Computed values

Compound  System  Functional  Remark  Result
amorphous In-Zn oxide (In:Zn = 5:1)  In atom (bonded to 5 O and 1 H; to 5 O without the defect; 2.18 Å from the defect) at an O vacancy with one H 2.8 Å away (charge -1; as H on metal; the missing O was bonded to 3 In; the metals nearest to the vacant site are In at 1.5 Å, In at 1.9 Å, In at 2.3 Å, In at 2.8 Å and In at 3.4 Å)  LAK on r2SCAN geometries  such values missed their lab check, which had only other elements; a learned potential made the glass; metals trap two of the electrons, and in HSE06 such forms are almost never as stable as charge +1  ¹¹⁵In quadrupole coupling C_Q (eQV_zz/h) 191 MHz
4H-SiC(0001), with one OH on each top Si atom  ordered monolayer of the aminosilane C16H21NSi (O-H* + R-SiMe2(NMe2) → O-SiMe2R* + HNMe2, R = biphenyl-4-yl), 2.04 molecules per nm², 1 per cell  r2SCAN+rVV10 on rev-vdW-DF2 geometries  this kind of calculation missed its lab check; on the hexagonally stacked one of this polytype's two terraces; such changes were mostly too negative; the uncoated slab has two close forms, which differ in work function; the reference surface relaxed to a lower form  change in work function after coating, taken as the vacuum-level step with band bending neglected -0.46 eV